With r2SCAN, we obtain for In₂AsSb in R3m a ΔE_f of -0.29 eV atom⁻¹.
Calculations on SrNi₃O₄ in P4/mmm with MS1 (remark: doubtful: it includes the strain energy of another functional's geometry) yield a ΔE_f of -1.39 eV atom⁻¹.
Calculations on Ta₈Si in I4/mmm with LDA yield a ΔE_f of -0.09 eV atom⁻¹.
With PBEsol, we obtain for La3SiN in Cmcm a ΔE_f of -0.88 eV atom⁻¹.
Calculations on GeSi₉C₂ in P3m1 with LDA (remark: doubtful: it includes the strain energy of another functional's geometry) yield a ΔE_f of 0.61 eV atom⁻¹.
Calculations on CsAsO2 in P3121 with rMS-RPBEl yield a ΔE_f of -1.31 eV atom⁻¹.
With r2SCAN-L, we obtain for Ga₂F₃ in C2/m (remark: doubtful: it includes the strain energy of another functional's geometry) a ΔE_f of -2.06 eV atom⁻¹.
In the lab, MnSn2 (tetragonal, I4/mcm) shows a formation enthalpy of -27.4 kJ/mol (298 K). Calculations on manganese distannide (MnSn₂) in P4/mmm with r2SCAN (remark: not the ground state; doubtful) yield a ΔE_f of 0.11 eV atom⁻¹.
With r2SCAN+rVV10, we obtain for Pd₂Pt₂Cu in Cmcm (remark: doubtful: it includes the strain energy of another functional's geometry) a ΔE_f of -0.07 eV atom⁻¹.
Calculations on BaSr2Ag3O6 in C2/m with HSE06 (remark: doubtful: it includes the strain energy of another functional's geometry) yield a ΔE_f of -1.38 eV atom⁻¹.
With r2SCAN, we obtain for Cd₂Zn₅S₅Se₂ in R3m a ΔE_f of -0.87 eV atom⁻¹.
Calculations on SiH₃BrClF in Pnma with rVV10 yield a ΔE_f of -0.63 eV atom⁻¹.
With SevenNet-l3i5 (machine-learned potential), we obtain for CdNi2Al in P4/mmm a ΔE_f of -0.35 eV atom⁻¹.
Calculations on KHgF3 in Pm-3m with HSE06 yield a ΔE_f of -2.02 eV atom⁻¹.
With r2SCAN, we obtain for V2GaC in P63/mmc a ΔE_f of -0.62 eV atom⁻¹.
Calculations on RbBiSTe in R3m with SevenNet-0 (machine-learned potential) yield a ΔE_f of -0.70 eV atom⁻¹.
Calculations on MnFe₆Ge₆ in P6/mmm with PBEsol yield a ΔE_f of -0.16 eV atom⁻¹.
With LDA, we obtain for Cd2As2O7 in P-1 (remark: doubtful: it includes the strain energy of another functional's geometry) a ΔE_f of -1.43 eV atom⁻¹.
With MACE-MPA-0 (machine-learned potential), we obtain for SmMgPO in R3̄m a ΔE_f of -2.05 eV atom⁻¹.
With r2SCAN, we obtain for CuSnBi in P-43m a ΔE_f of 0.17 eV atom⁻¹.
Calculations on Ga₄Al₃P₃As₄ in Imm2 with PBEsol yield a ΔE_f of -0.40 eV atom⁻¹.
Calculations on potassium lead tribromide (KPbBr₃) in R3̄c with HSE06 yield a ΔE_f of -1.40 eV atom⁻¹.
Calculations on InSeF in C2/m with vdW-DF-cx yield a ΔE_f of -1.44 eV atom⁻¹.
With PBEsol, we obtain for EuS₂ in P2₁/c a ΔE_f of -1.60 eV atom⁻¹.
Measurements on HgWO4 (C2/c) find a formation enthalpy of -937 kJ/mol, or -1.62 eV/atom (298 K). Calculations on mercury(II) tungstate (HgWO₄) in I4₁/a with BEEF-vdW yield a ΔE_f of -1.51 eV atom⁻¹.
Calculations on Y₄PdGa₃ in Imm2 with BLYP (remark: doubtful: it includes the strain energy of another functional's geometry) yield a ΔE_f of -0.70 eV atom⁻¹.
Calculations on ZnBi2O6 in C2 with LDA (remark: doubtful: it includes the strain energy of another functional's geometry) yield a ΔE_f of -1.03 eV atom⁻¹.
With HSE06, we obtain for CaAuBi in P6₃/mmc a ΔE_f of -0.70 eV atom⁻¹.
With PBEsol, we obtain for Co₂Pt₂Cu₃ in I4mm a ΔE_f of 0.01 eV atom⁻¹.
With BLYP, we obtain for V₃Zn₂ in I4/mmm (remark: doubtful: it includes the strain energy of another functional's geometry) a ΔE_f of 0.04 eV atom⁻¹.
Calculations on CaMg in Pnma with PBEsol yield a ΔE_f of -0.04 eV atom⁻¹.
Calculations on In₃Se in I4/mmm with PBEsol yield a ΔE_f of -0.11 eV atom⁻¹.